* CMo2NTa2 (space group P-3m1), substitutional O on the C site (OC), substitution level 1/4: DFT-PBEsol density of states within about 0.4 eV of the Fermi level 0.597 states/eV per atom